DFT results

When Cu3AsS4 (I-42m) is calculated with r2SCAN+rVV10 (remark: 62% if the elements aren't told apart), the share of the equilibrium shape on its main form of face is 49 %.
We ran r2SCAN+rVV10 on Li4Hf3S8 (R-3m) and found that its mean electron mass is 0.54 m_e.